Task: estimate the RPBE on rescaled r2SCAN geometries result for the Ti-P complex formed by replacing two Ru atoms with one Ti and one P in elemental ruthenium in P6_3/mmc (96-site supercell, 4.06 Å apart, on lattice sites 4.27 Å apart, sharing 3 host neighbours) (remark: the same calculation in r2SCAN missed its lab check on indium's pairs in Cu and Ag; the interaction reaches far, so further shells and periodic images may matter).
Answer: binding energy (positive for attraction) -0.206 eV

Task: estimate the PBEsol on rescaled r2SCAN geometries result for a pair of substitutional titanium (replacing aluminum) and interstitial carbon atoms in ruthenium monoaluminide in Pm-3m (CsCl type structure, 108-site supercell, 3.39 Å apart, sharing 2 host neighbours, C beside 2 Al and 4 Ru) (remark: not checked against measurements).
Answer: binding energy (positive for attraction) -0.010 eV

Task: estimate the r2SCAN result for the H-O pair (interstitial H and interstitial O) in Co in Fm-3m (108-site supercell) (remark: not checked against measurements; r2SCAN overstates cobalt's moment).
Answer: binding energy E_b in the most energetically favorable arrangement identified (positive values indicate attraction) 0.038 eV

Task: estimate the rev-vdW-DF2 on r2SCAN+rVV10 geometries result for one Cd atom on free-standing monolayer 1T-SnS2 with one S vacancy in the upper face (remark: the same calculation in r2SCAN+rVV10 missed its lab check; a lower state that displaces an atom of the sheet isn't counted).
Answer: E_ads at the most favorable site, referenced to the isolated atom, positive for binding 0.63 eV and lowest-energy-site energy with respect to an adatom on the pristine monolayer -0.58 eV

Q: What does rev-vdW-DF2 on r2SCAN+rVV10 geometries give for one H atom on free-standing graphene with a trivacancy (remark: barely checked against measurements)?
A: The adsorption energy E_ads at the most favourable site (referenced to the free atom, positive means bound) is 5.08 eV, the formation energy at the deepest site with ½ H2 as reference is -2.65 eV and the change in adsorption energy from the pristine sheet to the deepest site, negative if more strongly bound is -4.13 eV.

Task: estimate the rev-vdW-DF2 on r2SCAN+rVV10 geometries result for one Ta atom on unsupported 1H-MoS2 monolayer at 6% biaxial tensile strain with a closest pair of S vacancies split between the two faces (remark: the same calculation in r2SCAN+rVV10 missed its lab check).
Answer: E_ads at the most favorable site, referenced to the isolated atom, positive for binding 7.83 eV, transition-state energy for penetration relative to the free atom -6.59 eV, lowest-energy-site energy with respect to an adatom on the pristine monolayer -1.67 eV and E_TS for penetration vs. adatom on the pristine sheet -0.42 eV

Task: estimate the RPBE on rescaled r2SCAN geometries result for a pair of substitutional ruthenium (replacing molybdenum) and interstitial hydrogen atoms in molybdenum in Im-3m (108-site supercell, 1.75 Å apart, sharing 2 host neighbours, H beside 3 Mo) (remark: not checked against measurements).
Answer: binding energy (positive for attraction) 0.113 eV

Task: estimate the HSE06-D3(BJ) on r2SCAN+rVV10 geometries result for one P guest atom on free-standing monolayer 1H-MoS2 in which one S of the top face is swapped for O (remark: barely checked against measurements; a lower state that displaces an atom of the sheet isn't counted).
Answer: adsorption energy E_ads at the most favourable site (referenced to the free atom, positive means bound) 1.38 eV and change in adsorption energy from the pristine sheet to the deepest site, negative if more strongly bound -0.51 eV

Q: What does r2SCAN+rVV10 give for one Cl atom on isolated single-layer h-BN with a tetravacancy of one N and its three neighbours, functionalized with 6 H atoms, one on each rim atom (remark: barely checked against measurements)?
A: The adsorption energy E_ads at the most favourable site (referenced to the free atom, positive means bound) is 0.90 eV, the formation energy at the deepest site with ½ Cl2 as reference is 0.39 eV and the change in adsorption energy from the pristine sheet to the deepest site, negative if more strongly bound is -0.26 eV.

Task: estimate the PBEsol on rescaled r2SCAN geometries result for the Pt-O complex (substitutional Pt and off-center substitutional O on two Ni sites) in nickel monosilicide in Pnma (MnP type structure, 96-site supercell, 3.42 Å apart, on lattice sites 3.34 Å apart, sharing 1 host neighbour, O beside 3 Si) (remark: not checked against measurements; may include binding to the vacancy beside O; the interaction reaches far, so further shells and periodic images may matter).
Answer: binding energy (positive for attraction) 0.128 eV

Task: estimate the rev-vdW-DF2 on r2SCAN+rVV10 geometries result for single Ca atom on free-standing monolayer 1H-MoSe2 with a V_MoSe6 vacancy complex (one Mo and its six Se neighbours missing) (remark: the same calculation in r2SCAN+rVV10 missed its lab check; the empty opening is metastable).
Answer: E_ads at the most favorable site, referenced to the isolated atom, positive for binding 5.02 eV, transition-state energy for penetration relative to the free atom -4.81 eV, lowest-energy-site energy with respect to an adatom on the pristine monolayer -4.00 eV and E_TS for penetration vs. adatom on the pristine sheet -3.79 eV

Q: What does RPBE-D3(0) on r2SCAN+rVV10 geometries give for one S atom on free-standing monolayer 1H-MoS2 with two S vacancies, one in each face and as close as they can be (remark: barely checked against measurements)?
A: The adsorption energy E_ads at the most favourable site (referenced to the free atom, positive means bound) is 5.58 eV and the change in adsorption energy from the pristine sheet to the deepest site, negative if more strongly bound is -3.55 eV.

Q: What does PBEsol on rescaled r2SCAN geometries give for a pair of substitutional cobalt (replacing copper) and interstitial boron atoms in copper in Fm-3m (108-site supercell, 1.83 Å apart, sharing 4 host neighbours, B beside 5 Cu) (remark: not checked against measurements; the lone B has another site of nearly the same energy; the functionals find different magnetic states)?
A: The binding energy (positive for attraction) is 0.769 eV.

Task: estimate the rev-vdW-DF2 on r2SCAN+rVV10 geometries result for isolated Cs atom on a suspended pristine InSe monolayer (remark: the same calculation in r2SCAN+rVV10 missed its lab check; may not be converged).
Answer: E_ads at the most favorable site, referenced to the isolated atom, positive for binding 1.91 eV and transition-state energy for penetration relative to the free atom 1.09 eV

Task: estimate the rev-vdW-DF2 on r2SCAN+rVV10 geometries result for one niobium atom on an unsupported 1H-WSe2 monolayer with two neighbouring selenium vacancies on the upper side (remark: the same calculation in r2SCAN+rVV10 missed its lab check).
Answer: E_ads at the most favorable site, referenced to the isolated atom, positive for binding 6.37 eV and lowest-energy-site energy with respect to an adatom on the pristine monolayer -4.39 eV

Task: estimate the r2SCAN+rVV10 result for one Se atom on free-standing monolayer h-BN with a six-atom hole (one ring) (remark: barely checked against measurements).
Answer: adsorption energy E_ads at the most favourable site (referenced to the free atom, positive means bound) 5.53 eV and change in adsorption energy from the pristine sheet to the deepest site, negative if more strongly bound -5.08 eV

Task: estimate the RPBE-D3(0) on r2SCAN+rVV10 geometries result for one Cl atom on free-standing graphene with a single C vacancy whose 3 rim atoms are replaced by N (remark: barely checked against measurements).
Answer: adsorption energy E_ads at the most favourable site (referenced to the free atom, positive means bound) 1.32 eV, formation energy at the deepest site with ½ Cl2 as reference -0.02 eV and change in adsorption energy from the pristine sheet to the deepest site, negative if more strongly bound -0.33 eV

Task: estimate the HSE06+rVV10 on r2SCAN+rVV10 geometries result for one Ca atom on a free-standing octahedral (1T) SnS2 monolayer missing one S atom from its upper face (remark: the same calculation in r2SCAN+rVV10 missed its lab check; a lower state that displaces an atom of the sheet isn't counted).
Answer: E_ads at the most favorable site, referenced to the isolated atom, positive for binding 4.53 eV and lowest-energy-site energy with respect to an adatom on the pristine monolayer -0.73 eV

Task: estimate the rev-vdW-DF2 on r2SCAN+rVV10 geometries result for one F atom on free-standing bicrystalline graphene with a 21.8° misorientation (pentagon-heptagon tilt boundary) (remark: barely checked against measurements).
Answer: adsorption energy E_ads at the most favourable site (referenced to the free atom, positive means bound) 2.48 eV, formation energy at the deepest site with ½ F2 as reference -1.31 eV and change in adsorption energy from the pristine sheet to the deepest site, negative if more strongly bound -0.59 eV

Task: estimate the r2SCAN+rVV10 result for one nitrogen atom on free-standing monolayer hexagonal BN with a 21.8° tilt boundary made of pentagons and heptagons, with B–B bonds (the relaxed defect's two sides differ, and one is called the upper) (remark: barely checked against measurements).
Answer: adsorption energy E_ads at the most favourable site (referenced to the free atom, positive means bound) 4.52 eV, formation energy at the deepest site with ½ N2 as reference 0.25 eV and change in adsorption energy from the pristine sheet to the deepest site, negative if more strongly bound -4.34 eV

Q: What does r2SCAN+rVV10 give for one S atom on free-standing monolayer h-BN with a single B vacancy (remark: barely checked against measurements)?
A: The adsorption energy E_ads at the most favourable site (referenced to the free atom, positive means bound) is 6.46 eV and the change in adsorption energy from the pristine sheet to the deepest site, negative if more strongly bound is -5.71 eV.

Task: estimate the r2SCAN result for the Al-F complex (substitutional Al and off-center substitutional F on two Ir sites) in iridium in Fm-3m (108-site supercell) (remark: this method missed its lab check on indium's pairs in Cu and Ag; may include binding to the vacancy beside F).
Answer: binding energy E_b in the most energetically favorable arrangement identified (positive values indicate attraction) 1.007 eV

Task: estimate the rev-vdW-DF2 on r2SCAN+rVV10 geometries result for Zn adatom on free-standing 1H-WSe2 monolayer with a WSe_3 vacancy cut from the upper face, one W removed with three of its Se neighbours (remark: the same calculation in r2SCAN+rVV10 missed its lab check).
Answer: E_ads at the most favorable site, referenced to the isolated atom, positive for binding 1.29 eV, transition-state energy for penetration relative to the free atom -0.93 eV, lowest-energy-site energy with respect to an adatom on the pristine monolayer -1.15 eV and E_TS for penetration vs. adatom on the pristine sheet -0.79 eV

Task: estimate the r2SCAN+rVV10 result for one Sr atom on free-standing monolayer 1H-MoS2 with Nb in place of one Mo (remark: this method missed its lab check).
Answer: E_ads at the most favorable site, referenced to the isolated atom, positive for binding 3.67 eV, transition-state energy for penetration relative to the free atom 5.90 eV, most favourable site energy per Sr atom relative to bulk Sr -1.69 eV, E_f of the penetration transition state (μ_Sr = bulk Sr) 7.88 eV, lowest-energy-site energy with respect to an adatom on the pristine monolayer -1.91 eV and E_TS for penetration vs. adatom on the pristine sheet 7.66 eV